Cr2Te3 (R-3) by PBE -> formation enthalpy -0.21 eV atom⁻¹
ferroelectric orthorhombic HfO2 by PBEsol -> theoretical energy band gap 4.41 eV; vs measured: HfO2 (phase not stated): band gap 6.0 eV (gate dielectric)
VF2(001) surface (P42/mnm), 4.9-Å-thick slab by PBE -> specific surface energy 0.99 J m⁻²
delafossite CuInO2 (R-3m), Pb on the In site (PbIn), 1-in-7 replacement by PBEsol (remark: doubtful: it includes the strain energy of another functional's geometry) -> energy of substitution 1.94 eV
Cu2Al3 (I4/mmm), Cd on the Al site (CdAl) (next to 8 Al and 4 Cu), 1-in-15 replacement by PBEsol -> energy of substitution 0.63 eV
θ-Al2O3 (C2/m), (100) surface, 11.5 Å film by PBEsol -> specific surface energy 0.76 J m⁻²; vs measured: Al2O3 (phase not stated): mean surface energy 0.905 J/m² (face)
Sn4S3O5 (P1) by MACE-MPA-0+D3(BJ) (machine-learned potential) -> B_0 75 GPa
PdNiGe2 (P21/m) by PET-OMat-S (machine-learned potential) -> formation enthalpy -0.35 eV atom⁻¹
ScInSi2O7 (C2) by PBE (remark: doubtful: it includes the strain energy of another functional's geometry) -> formation enthalpy -2.70 eV atom⁻¹
CdHgZnS3(010) surface (Imm2), 5.9-Å-thick slab by LDA -> mean nearest-neighbour (NN) spacing 2.375 angstrom, slab thickness d between the centres of the outermost atoms 4.356 angstrom, minimum distance between any two atoms 2.269 angstrom
SnPt2S6 (C2/m), sheet, 2L by r2SCAN+D3(BJ) -> IP 6.38 eV
ilmenite-type ZnGeO3 (R-3), Ga on the Ge site (GaGe), 25% Ga doping by PBE -> total spin moment m_s of the cell 0.997 Bohr magnetons, largest single-site spin moment (m_max) 0.120 Bohr magnetons